{"formula": "Ta2Nb6W", "sg": "P-1", "xc": "r²SCAN", "stiffness coefficient c24 [GPa]": -1.3, "stiffness coefficient c25 [GPa]": -11.6, "stiffness coefficient c26 [GPa]": -7.9, "stiffness coefficient c34 [GPa]": -1.7, "stiffness coefficient c35 [GPa]": 12.1, "stiffness coefficient c36 [GPa]": 6.9}
{"formula": "Ti2Ni2Ag", "sg": "P4/mbm", "xc": "r²SCAN", "stiffness coefficient c11 [GPa]": 235, "stiffness coefficient c12 [GPa]": 108, "stiffness coefficient c13 [GPa]": 125, "stiffness coefficient c33 [GPa]": 213, "stiffness coefficient c44 [GPa]": 61.6, "stiffness coefficient c66 [GPa]": 79.9}
{"formula": "Hf5VN6", "sg": "C2/m", "xc": "r²SCAN", "stiffness coefficient c44 [GPa]": 199, "stiffness coefficient c55 [GPa]": 201, "stiffness coefficient c66 [GPa]": 168, "stiffness coefficient c15 [GPa]": -42.4, "stiffness coefficient c25 [GPa]": 44.6, "stiffness coefficient c35 [GPa]": -1.5}
{"formula": "In3BiSe", "sg": "P2_1/m", "xc": "r²SCAN+rVV10", "stiffness coefficient c46 [GPa]": -0.3}
{"formula": "Sb2TeSe2", "sg": "R-3m", "xc": "r²SCAN+rVV10", "stiffness coefficient c11 [GPa]": 83.6, "stiffness coefficient c12 [GPa]": 26.3, "stiffness coefficient c13 [GPa]": 19.7, "stiffness coefficient c33 [GPa]": 36.2, "stiffness coefficient c44 [GPa]": 21.0, "stiffness coefficient c14 [GPa]": -9.8}
{"formula": "V4MnRu", "sg": "Cmmm", "xc": "r²SCAN", "stiffness coefficient c44 [GPa]": 91.4, "stiffness coefficient c55 [GPa]": 121, "stiffness coefficient c66 [GPa]": 91.1}
{"formula": "LiSbS2", "sg": "C2/c", "xc": "r²SCAN", "stiffness coefficient c11 [GPa]": 45.8, "stiffness coefficient c12 [GPa]": 19.2, "stiffness coefficient c13 [GPa]": 33.8, "stiffness coefficient c22 [GPa]": 39.9, "stiffness coefficient c23 [GPa]": 9.6, "stiffness coefficient c33 [GPa]": 84.9}
{"formula": "V5Sb4", "sg": "I4/m", "xc": "r²SCAN", "stiffness coefficient c11 [GPa]": 101, "stiffness coefficient c12 [GPa]": 56.1, "stiffness coefficient c13 [GPa]": 36.3, "stiffness coefficient c33 [GPa]": 112, "stiffness coefficient c44 [GPa]": 46.3, "stiffness coefficient c66 [GPa]": 48.0}
{"formula": "Mg4Ag2In3", "sg": "P-1", "xc": "r²SCAN", "stiffness coefficient c45 [GPa]": -0.4, "stiffness coefficient c46 [GPa]": -0.3, "stiffness coefficient c56 [GPa]": -1.9}
{"formula": "C9H9Br2CuN2", "sg": "C2/m", "xc": "r²SCAN+rVV10", "stiffness coefficient c44 [GPa]": 2.0, "stiffness coefficient c55 [GPa]": 16.5, "stiffness coefficient c66 [GPa]": 4.6, "stiffness coefficient c15 [GPa]": 3.0, "stiffness coefficient c25 [GPa]": -0.6, "stiffness coefficient c35 [GPa]": -0.4}
{"formula": "Cs2Mn(SO4)2·6H2O", "sg": "P21/c", "xc": "r²SCAN+U", "stiffness coefficient c11 [GPa]": 38.5, "stiffness coefficient c12 [GPa]": 19.1, "stiffness coefficient c13 [GPa]": 22.4, "stiffness coefficient c22 [GPa]": 41.5, "stiffness coefficient c23 [GPa]": 14.5, "stiffness coefficient c33 [GPa]": 38.9}
{"formula": "Zr5TiCo6", "sg": "C2/m", "xc": "r²SCAN", "stiffness coefficient c46 [GPa]": 1.2}
{"formula": "Ti4Ir2Zn3", "sg": "C2/m", "xc": "r²SCAN", "remark": "elastically unstable", "stiffness coefficient c46 [GPa]": 21.5}
{"formula": "BaSr2MgSi2O8", "sg": "P-3m1", "xc": "r²SCAN", "stiffness coefficient c11 [GPa]": 200, "stiffness coefficient c12 [GPa]": 68.2, "stiffness coefficient c13 [GPa]": 47.7, "stiffness coefficient c33 [GPa]": 270, "stiffness coefficient c44 [GPa]": 61.0, "stiffness coefficient c14 [GPa]": 0.6}
{"formula": "LiCa2SiN3", "sg": "P2_1/c", "xc": "r²SCAN", "stiffness coefficient c11 [GPa]": 84.8, "stiffness coefficient c12 [GPa]": 46.8, "stiffness coefficient c13 [GPa]": 70.1, "stiffness coefficient c22 [GPa]": 150, "stiffness coefficient c23 [GPa]": 71.5, "stiffness coefficient c33 [GPa]": 199}
{"formula": "Nb3GeN", "sg": "Cmcm", "xc": "r²SCAN", "stiffness coefficient c44 [GPa]": 64.1, "stiffness coefficient c55 [GPa]": 124, "stiffness coefficient c66 [GPa]": 149}
{"formula": "Ca2LaPd", "sg": "Cmcm", "xc": "r²SCAN", "stiffness coefficient c44 [GPa]": 8.8, "stiffness coefficient c55 [GPa]": 17.2, "stiffness coefficient c66 [GPa]": 20.2}
{"formula": "La3Mg2Ge4", "sg": "C2/m", "xc": "r²SCAN", "stiffness coefficient c44 [GPa]": 35.7, "stiffness coefficient c55 [GPa]": 36.8, "stiffness coefficient c66 [GPa]": 60.1, "stiffness coefficient c15 [GPa]": 2.9, "stiffness coefficient c25 [GPa]": 0.5, "stiffness coefficient c35 [GPa]": -0.8}
{"formula": "Zr3Pd2Si4", "sg": "C2/m", "xc": "r²SCAN", "stiffness coefficient c11 [GPa]": 209, "stiffness coefficient c12 [GPa]": 156, "stiffness coefficient c13 [GPa]": 109, "stiffness coefficient c22 [GPa]": 245, "stiffness coefficient c23 [GPa]": 109, "stiffness coefficient c33 [GPa]": 251}
{"formula": "Pd5Pt6Ag", "sg": "Immm", "xc": "r²SCAN", "stiffness coefficient c44 [GPa]": 68.7, "stiffness coefficient c55 [GPa]": 99.9, "stiffness coefficient c66 [GPa]": 70.3}
{"formula": "La3Ni4", "sg": "Immm", "xc": "r²SCAN", "stiffness coefficient c11 [GPa]": 92.1, "stiffness coefficient c12 [GPa]": 53.0, "stiffness coefficient c13 [GPa]": 48.5, "stiffness coefficient c22 [GPa]": 87.5, "stiffness coefficient c23 [GPa]": 61.0, "stiffness coefficient c33 [GPa]": 64.2}
{"formula": "Nb2Cu3Zn", "sg": "P6_3/mmc", "xc": "r²SCAN", "stiffness coefficient c11 [GPa]": 276, "stiffness coefficient c12 [GPa]": 121, "stiffness coefficient c13 [GPa]": 118, "stiffness coefficient c33 [GPa]": 289, "stiffness coefficient c44 [GPa]": 78.1}
{"formula": "AgMnCrS4", "sg": "Imma", "xc": "r²SCAN", "stiffness coefficient c44 [GPa]": 33.4, "stiffness coefficient c55 [GPa]": 33.9, "stiffness coefficient c66 [GPa]": 19.7}
{"formula": "SrCaGe4", "sg": "Immm", "xc": "r²SCAN", "stiffness coefficient c44 [GPa]": 19.2, "stiffness coefficient c55 [GPa]": 33.5, "stiffness coefficient c66 [GPa]": 13.0}